Computed values

At the PET-OMAD-S+D3(BJ) (machine-learned potential) level, As3BiS6 in P21/m, monoclinic shows a GH of 20.17 GPa, a modulus of elasticity (Hill average) of 52.72 GPa and a νH of 0.307.

According to SCAN+rVV10, Sc6PtSn2 in P31m has a N(E) within ~0.4 eV of EF of 1.157 states/eV per atom.

At the HSEsol level, a neutral N interstitial in Ba2MgSbO6 in Fm-3m (30-atom cell) shows a N(E) within ~0.4 eV of EF of 0.001 states/eV per atom.

According to rVV10, 6R-TaS2 in R3m has a N(E) within ~0.4 eV of EF of 0.546 states/eV per atom.

According to r2SCAN+D4, the (001) surface of strontium nitride fluoride in Fd-3m, cubic (5.3-Å-thick slab) has an ionisation energy of 2.3 eV.

According to hybrid DFT (HSE06), the (11-20) surface of As5BGa2In2 in R3m, rhombohedral (4.0-Å-thick slab) has a calculated energy gap of 2.2 eV.

At the SevenNet-0 (machine-learned potential) level, NdNi2P2 in I4/mmm, tetragonal shows a mean atomic volume of 15 Å3/atom.

At the DFT (r2SCAN) level, ordered In0.6Ga0.4P0.2As0.8 in Cm, monoclinic shows a unit-cell parameter a of 13.80 Å, a cell length b of 4.161 Å and a c lattice constant of 10.20 Å.

According to DFT (PBEsol), the Mn_Fe defect in L12 FePd3 in Pm-3m, cubic (1 in every 8 substituted) has a substitution energy E_sub of -0.6 eV.

According to DFT (r2SCAN), the (001) surface of B3TaV in Cmcm, orthorhombic (9.1-Å-thick slab) has a N(E) within ~0.2 eV of EF of 0.280 states/eV per atom.

According to DFT (PBEsol), La8SbPTe6 in C2/m has a heat of formation of -1.6 eV/atom.

At the r2SCAN+SOC level, the neutral Sr_Rh defect in Ga2NiRhSr in I-4m2, tetragonal (25-atom supercell) shows a N(E) within ~0.4 eV of EF of 0.529 states/eV per atom.